{"formula": "Si-for-Mo substitution in a freestanding 2H-phase MoS₂ monolayer", "xc": "HSE06", "remark": "a lower bound, as the guest's own compounds aren't counted; not checked against measurements", "defect formation energy in the neutral charge state, Mo-rich limit, bulk diamond-cubic Si as the Si reservoir [eV]": 4.42, "defect formation energy in the neutral charge state, S-rich limit, bulk diamond-cubic Si as the Si reservoir [eV]": 1.50}